Task: estimate the PBEsol result for K₂Sn₂Se₅ (C2/c, monoclinic) (+2% biaxial strain in the (010) plane).
Answer: calculated min. direct gap 1.089 eV

Q: What does GLLB-SC give for Zn2SnSiO6 (R3) (+1.2% biaxial strain in the (0001) plane)?
A: The calculated min. direct gap is 4.397 eV.

Q: What does PBE give for LuSbPNF₂ (Pm, monoclinic) (+1.6% biaxial strain in the (010) plane) (remark: doubtful: the gap is so narrow that the bands may be crossed or inverted)?
A: The calculated min. direct gap is 0.128 eV.

Task: estimate the PBE result for HgMg2O3 (Cm).
Answer: calculated min. direct gap 0.625 eV

Task: estimate the PBE result for Mg₂SnGeN₄ (Pc, monoclinic).
Answer: calculated min. direct gap 1.698 eV

Q: What does HSE06 give for PbGeSi14 (P-42m)?
A: The calculated min. direct gap is 0.539 eV.

Task: estimate the HSE06@PBE result for Ga₆P₅As (Pmm2, orthorhombic).
Answer: calculated min. direct gap 2.085 eV

Task: estimate the HSE03 result for Sb₂Cl₃Br₃ (Pm, monoclinic) (on the lattice of Ru2Cl3Br3).
Answer: calculated min. direct gap 1.111 eV

Q: What does HSEsol give for a 2D form of Hf₂ZrS₆ (-0.75% biaxial strain in its plane)?
A: The calculated min. direct gap is 1.915 eV.

Task: estimate the HSE06@PBE result for PbCdSn₂S₄ (C2/m, monoclinic) (-0.75% biaxial strain in the (100) plane).
Answer: calculated min. direct gap 1.089 eV

Task: estimate the GFN1-xTB (tight binding) result for W₃MoSe₈ (P6̄m2, hexagonal).
Answer: calculated min. direct gap 1.301 eV

Q: What does r²SCAN+D3(BJ) give for 3R-MoSSe (R3m, rhombohedral)?
A: The calculated min. direct gap is 1.695 eV.